| compound | case | method | remark | ¹⁷O quadrupolar coupling constant C_Q [MHz] |
|---|---|---|---|---|
| low-density non-crystalline InGaZnO4 (mass density 4.75 g/cm³) | O atom (bonded to 1 In, 1 Ga and 1 Zn; 2.90 Å from the defect) at an O vacancy holding one H (charge -1; as H on metal; the missing O was bonded to 2 In and 1 Ga; nearest metals Ga at 1.8 Å, In at 2.2 Å, Zn at 2.7 Å, Ga at 3.0 Å and In at 3.2 Å) | HSE06 on r2SCAN geometries | such values missed their lab check; a learned potential made the glass; it may ionize in a larger cell; metals trap two of the electrons, and in HSE06 such forms are almost never as stable as charge +1 | 5.47 |